Computed values

At the HSE06 level, B on Si's site next to interstitial Cr in diamond cubic Si (space group Fd-3m) (net spin 4 μB at charge +1 and 5 μB at charge 0) (remark: such barriers missed their lab check, and real ones can be far lower) shows a Marcus barrier for hole capture in charge state 0 of 0.03 eV.